First-principles data

DD-PBE0 on HSE06 geometries run on monoclinic HfO2 [P21/c], Ca on Hf's site next to a vacancy of O, charge -1, spin 1/2, on the O site with 3 Hf at a mean 2.08 Å, about C1 symmetry, nucleus: O with 4 Hf at 2.08 to 2.25 Å, 4.92 Å from the atom with the most spin finished: isotropic hyperfine interaction with the oxygen-17 nucleus = -7.88 MHz, ¹⁷O dipolar hyperfine coupling T (A∥ = a_iso + 2T) = -1.33 MHz, spin density integrated over the atom's Voronoi cell = 0.010 electrons